Task: estimate the DFT (r2SCAN) result for Ni₂Co₇Y₃ (space group #166).
Answer: formation enthalpy -0.1 eV per atom

Q: What does DFT (r2SCAN) give for SnCu₄Ca₂As₃ (space group #115)?
A: The ε′(633 nm) is 6.0 and the imaginary dielectric function ε_2(633 nm) is 8.0.